Calculated properties

rev-vdW-DF2//r2SCAN+rVV10 run on methylated amorphous SiO2 with 2.8 Si-CH3/nm² and 1.4 OH/nm² (model of SiOCH), reaction O-H* + RuCpEt(CO)2 → O-Ru(C5H5)(CO)2* + C2H6 (RuCpEt(CO)2 = dicarbonyl(cyclopentadienyl)(ethyl)ruthenium) at a full inhibitor layer of (dimethylamino)trimethylsilane (bound by SiMe3(NMe2) + H* → SiC3H9* + C2H7N; 0.7 per nm²), slab cell with a surface area of 1.45 nm² (remark: not checked against measurements; a higher saddle may lie on the way; an unconfirmed saddle; one patch of a glass that a learned potential made; the slab may have a lower form) finished: transition-state energy referenced to the reactants at infinite separation = 2.19 eV, activation energy from the adsorbed state = 2.75 eV, ΔE‡ shift of the TS level by the inhibitor (inhibited − uninhibited, best site on each) = 1.34 eV
optB88-vdW//r2SCAN+rVV10 run on bare W(110), reaction [C5H13O2Si]* + Ru(tmm)(CO)3 → [C5H13O2Si]Ru(tmm)(CO)2* + CO (Ru(tmm)(CO)3 = tricarbonyl(trimethylenemethane)ruthenium) at a full inhibitor layer of trimethoxy(propyl)silane (bound by Si(nPr)(OMe)3 → SiC5H13O2* + CH2O* + ½ H2; 2.0 per nm²), 1.48 nm² cell (remark: not checked against measurements; an unconfirmed saddle) finished: transition-state energy referenced to the reactants at infinite separation = 0.99 eV, activation energy from the adsorbed state = 1.84 eV